First-principles data

HfTiZnCu (space group P4mm); r²SCAN; calculated density: 9.187 g/cm^3; mean NN distance: 2.676 angstrom; lattice parameter a: 3.179 angstrom; c-axis lattice parameter: 6.355 angstrom; average nearest-neighbor distance at the 14-coordinate Zn site: 2.882 angstrom
Rb2Ca2AsSb (space group P4mm); r²SCAN; lowest zone-center optical phonon frequency (negative if imaginary): 41.78 cm^-1; isotropic average of the lattice thermal conductivity tensor at 300 K: 1.239 W/m-K; lattice thermal conductivity κ_⊥ (normal to c) at 300 K: 1.519 W/m-K; lattice thermal conductivity parallel to c (300 K): 0.680 W/m-K; lattice thermal conductivity (κ_xx + κ_yy + κ_zz)/3 at 300 K with one isotope per element: 1.255 W/m-K
Be3 Hg1 S2 Te2 (space group P3m1, no. 156); r²SCAN+SOC; calculated bandgap: 0.00 eV
Al1 Fe3 Ga2 (space group P4/mmm, no. 123); BEEF-vdW; atomic volume: 12.1 Å³/atom
1T-palladium diselenide; PET-OMAD-S (machine-learned potential) (remark: doubtful: it relaxed to a cell whose proportions differ from the given one's by over 8%); maximum zone-centre vibrational frequency of the computational cell: 225.2 cm^-1
sulfur (space group Cmcm, no. 63), at 8 GPa; vdW-DF3-opt1; lowest zone-center optical phonon frequency (negative if imaginary): 105.5 cm^-1
As2SSe2 (space group R-3m), +3% biaxial strain in the (0001) plane; r²SCAN+D3(BJ); calculated bandgap: 0.35 eV [lab value: unstrained As2SSe2 (amorphous): optical gap 1.62 eV (298 K, glass; edge at 15% transmission, 0.178 cm thick (absorption about 8 cm-1), optical transmission)]
La3 O4 Sc1 Se4 (space group C2, no. 5); PBEsol; Debye temperature from elastic constants: 306.1 K
Be2 S4 Se1 Zn3 (space group I-4m2, no. 119); r²SCAN+D4; ε(0): 8.1
Ca4 Cd1 Sr1 Te6 (space group C2/m, no. 12); r²SCAN; calculated minimum vertical band gap: 1.860 eV
Al2 Ba1 Ca1 Hg2 (space group P-3m1, no. 164); BEEF-vdW; lowest zone-center optical phonon frequency (negative if imaginary): 53.83 cm^-1
In1 V2 (space group I4/mmm, no. 139); HSE06; ΔH_f: -0.04 eV/atom
In1 Ni2 Pt3 (space group P4/mmm, no. 123), on the lattice of Pt3Ni2Au; PBEsol; electronic density of states near the Fermi level (within about 0.2 eV): 1.086 states/eV per atom; electron spin polarization in an energy window around E_F: -50.57 %; max. atomic spin moment m_s: 0.642 Bohr magnetons
La1 O6 Ta1 Zr1 (space group P-31c, no. 163); HSE06; calculated bandgap: 5.92 eV
Ge2 S3 Se1 (space group Cm, no. 8); LDA; electron effective mass: 0.43 m0
B2 La1 N1 Rh2 (space group I4/mmm, no. 139); PBEsol; lowest zone-center optical phonon frequency (negative if imaginary): 116.7 cm^-1; basal-plane ρ_e-ph at 300 K: 10.55 uOhm cm; phonon resistivity ρ_ph parallel to c at T = 300 K: 9.584 uOhm cm; electron-phonon interaction constant lambda: 0.207; conduction-electron mean free path at 300 K: 19.97 nm
Zn2Si2SbAs3 (space group C2); PBEsol; ΔH_f: -0.10 eV/atom
Ge1 Mg1 O4 Zn1 (space group Imma, no. 74); r²SCAN (remark: doubtful); hole effective mass m_h* harmonically averaged over directions: 1.394 m0
S8 Ti1 Zr3 (space group R-3m, no. 166); SCAN (remark: doubtful: it includes the strain energy of another functional's geometry); ΔH_f: -1.76 eV/atom
ZnS (space group P3m1); HSEsol; calculated minimum vertical band gap: 3.253 eV [lab value: ZnS (cubic, F-43m): band gap 3.68 eV (298 K)]
VSiSb (space group P4/nmm), on the lattice of NbSiSb; PBEsol; electronic density of states near the Fermi level (within about 0.2 eV): 0.313 states/eV per atom; free-carrier plasma energy averaged over all directions: 1.699 eV; free-carrier plasma energy in the ab plane: 1.698 eV; bare c-axis plasma frequency ω_p,c: 1.700 eV; direction-averaged ρλ: 49.62 10⁻¹⁶ Ω m²; ρλ figure of merit for basal-plane transport: 46.67 10⁻¹⁶ Ω m²
Ga3 Hf2 Zr1 (space group Cmmm, no. 65); PET-OMat-S (machine-learned potential); K_0: 109 GPa
As1 Ga1 In3 N3 (space group P3m1, no. 156); PET-OMAD-S (machine-learned potential); K_0: 100 GPa
Ni2 Si1 Sr1 (space group Pmmn, no. 59); r²SCAN+rVV10; electronic density of states near the Fermi level (within about 0.2 eV): 0.385 states/eV per atom